Calculated properties

PET-OMat-S (machine-learned potential) gives Zn2SSe (P3m1, No. 156) (uniaxial ε_[0001] = -2.25%, ε_⊥ = 0) an E_strain of 4.429 meV/atom and an applied uniaxial stress (σ > 0 for tension) of -2.886 GPa.

DFT-r2SCAN gives scandium aluminum nitride (Sc3AlN4) (Cmmm, No. 65) (uniaxial ε_[001] = +2%, ε_⊥ = 0) an E_strain of 5.897 meV/atom and an applied uniaxial stress (σ > 0 for tension) of 8.687 GPa.

PW91 gives Zn4Hg4S7Se (P3m1, No. 156) (uniaxial ε_[0001] = -4.5%, ε_⊥ = 0) (remark: doubtful: it includes the strain energy of another functional's geometry) an E_strain of 16.35 meV/atom.

DFT-PBEsol predicts that cadmium zinc oxide (CdZnO2) (P-4m2, No. 115) ((001) biaxial strain, ε = -2.4%) has an E_strain of 3.691 meV/atom and a direction-averaged in-plane stress σ_ip (positive for tension) of -1.796 GPa.

DFT-PBE predicts that monoclinic ZrO2 (P21/c, No. 14) (+1% uniaxial deformation along [010]) (remark: doubtful: it includes the strain energy of another functional's geometry) has an E_strain of 0.097 meV/atom.

DFT-PBEsol predicts that aluminum gallium nitride (AlGaN2) (P4/mmm, No. 123) (-0.5% uniaxial deformation along [110]) has an E_strain of 0.216 meV/atom and an applied uniaxial stress (σ > 0 for tension) of -1.489 GPa.

MACE-MPA-0 (machine-learned potential) predicts that Mg2Zn3O5 (R3m) (-1% biaxial strain in the (10-10) plane) has an E_strain of 1.462 meV/atom and a direction-averaged in-plane stress σ_ip (positive for tension) of -1.897 GPa.

PET-OMat-S+D3(BJ) (machine-learned potential) predicts that Li2GeO3 (Cmc21, No. 36) (+1% biaxial strain parallel to (010), zero out-of-plane strain) has an E_strain of 1.194 meV/atom and a direction-averaged in-plane stress σ_ip (positive for tension) of 1.778 GPa.

DFT-PBEsol predicts that Li6AsO5Cl (F-43m, No. 216) ((001) biaxial strain, ε = +2.25%) has an E_strain of 2.947 meV/atom and a direction-averaged in-plane stress σ_ip (positive for tension) of 2.075 GPa.

PET-OMAD-S (machine-learned potential) gives TiSi2TaC4 (P3m1, No. 156) (+1.6% biaxial strain parallel to (11-20), zero out-of-plane strain) an E_strain of 8.718 meV/atom and a direction-averaged in-plane stress σ_ip (positive for tension) of 7.017 GPa.

MACE-MPA-0 (machine-learned potential) predicts that rubidium potassium platinum iodide (RbKPtI6) (F-43m, No. 216) (+0.75% uniaxial deformation along [111]) has an E_strain of 0.093 meV/atom and an applied uniaxial stress (σ > 0 for tension) of 0.097 GPa.

DFT-PBEsol predicts that GeSiO4 (C2221, No. 20) ((010) biaxial strain, ε = -1%) has an E_strain of 0.387 meV/atom and a direction-averaged in-plane stress σ_ip (positive for tension) of -0.445 GPa.

PBEsol+D3 predicts that aluminum bismuth oxide (AlBiO3) (R-3, No. 148) (+2.4% biaxial strain parallel to (0001), zero out-of-plane strain) (remark: doubtful: it relaxed to a cell whose proportions differ from the given one's by over 8%) has an E_strain of 14.01 meV/atom and a direction-averaged in-plane stress σ_ip (positive for tension) of 6.759 GPa.

DFT-PBE predicts that TiSr2N2Br2 (I4/mmm, No. 139) (uniaxial ε_[001] = +1.6%, ε_⊥ = 0) has an E_strain of 0.118 meV/atom and an applied uniaxial stress (σ > 0 for tension) of 0.101 GPa.

GFN1-xTB (tight binding) predicts that AlInPAs (R3m, No. 160) (+2% biaxial strain parallel to (10-10), zero out-of-plane strain) has an E_strain of 7.733 meV/atom and a direction-averaged in-plane stress σ_ip (positive for tension) of 2.533 GPa.

GFN1-xTB (tight binding) gives gallium aluminum phosphide (GaAlP2) (Cm, No. 8) ((001) biaxial strain, ε = +1.6%) an E_strain of 4.155 meV/atom and a direction-averaged in-plane stress σ_ip (positive for tension) of 1.883 GPa.